| Formula | Symmetry | System | Method | Remark | Result |
|---|---|---|---|---|---|
| alpha-Al2O3 | R-3c | Zn on Al's site next to interstitial H | r²SCAN | - | (2+/+) double donor level above the valence band -0.37 eV; (+/0) donor level above the valence band 0.19 eV; (0/2-) transition level above the valence band 5.19 eV |
| trigonal BiI$_3$ | No. 162 | Zr-for-Bi substitution | r2SCAN+rVV10 with HSE06 band edges | - | zero-phonon line energy E$_{ZPL}$ for capture of a hole by the defect with charge 0 1.92 eV; relaxation energy for hole capture in charge state 0 0.27 eV; average vibrational quantum for hole capture by a center of charge 0 14 meV; lower bound on the HR factor for hole capture at charge 0 19.0; classical barrier height E$_b$ for nonradiative h⁺ capture at q = 0 2.48 eV; vertical emission energy for radiative hole capture by the 0 state 1.65 eV |
| tetragonal MoIn$_2$O$_6$ | No. 136 | O self-interstitial | HSE | further charges may be stable | (0/2-) transition level above the valence band 2.23 eV; (0/2-) transition level below the conduction band 0.09 eV |
| Zn2VN3 | Cmc21 | Li on Zn's site | HSE | - | (0/-) acceptor level above the valence band 0.06 eV; (0/-) acceptor level below the conduction band 2.29 eV |
| shandite-type SnInCo$_3$S$_2$ | - | - | r²SCAN | - | NN Co–S separation 2.15 angstrom; NN Co–Sn separation 2.63 angstrom; NN Co–In separation 2.72 angstrom |
| γ-Ge3N4 | Fd-3m | interstitial Ge | DD-RSH-CAM | further charges may be stable | (4+/2+) transition level above the valence band 1.66 eV; (4+/2+) transition level below the conduction band 2.17 eV; (2+/0) transition level above the valence band 3.11 eV; (2+/0) transition level below the conduction band 0.73 eV |
| α-quartz-type GaAsO$_4$ | No. 152 | Cr-for-Ga substitution | r2SCAN with HSE06 band edges | - | no. of unpaired e⁻ (charge +3) 0.00; no. of unpaired e⁻ (charge +2) 1; no. of unpaired e⁻ (charge +1) 2; no. of unpaired e⁻ (charge 0) 3; no. of unpaired e⁻ (charge -1) 4; no. of unpaired e⁻ (charge -3) 2 |
| cubic Fe$_4$TiSc(100) slab | No. 216 | top layer half a plane of Sc, then 2 Fe | r²SCAN | - | surface energy σ 2.43 J/m² |
| monoclinic HfO$_2$ | No. 14 | Sr-for-Hf substitution neighboring a Sc-for-Hf substitution | HSE | the host may rearrange around Sc_Hf–Sr_Hf(-1) | metastable (-/2-) double acceptor level above the valence band 1.72 eV; metastable (-/2-) double acceptor level below the conduction band 3.97 eV |
| MnGa2Se4 | P-42m | (101) surface, ending in half a plane of GaSe2 over Se | r2SCAN+rVV10 | - | vertical relaxation of surface gallium (negative towards the centre of the slab) -0.46 angstrom |
| Ba4Zr3O10 | I4/mmm | (102) surface, ending in ZrO2 over BaO, BaO, ZrO2 and BaO, from the bulk band edges | HSE | - | VBM depth below vacuum 5.31 eV |
| hcp Mg(10-10) slab | No. 194 | top layer Mg, then Mg | r²SCAN | - | isotropic part of the surface stress tensor (positive for tension) 0.5 N/m |